Simulation summary

With r2SCAN with hybrid band edges, we obtain for amorphous Ti0.9B0.1O1.95 on 4H-SiC (remark: a learned potential made the glass; this method missed its lab check) a valence band lineup (4H-SiC measured from Ti0.9B0.1O1.95) of 2.131 eV. Calculations on BaPd(010)/CaMg2Bi2(10-11) with r2SCAN+rVV10 with HSE06 band edges (remark: this method failed a lab check: a barrier's change between two metals on one substrate) yield a hole injection barrier of -0.02 eV.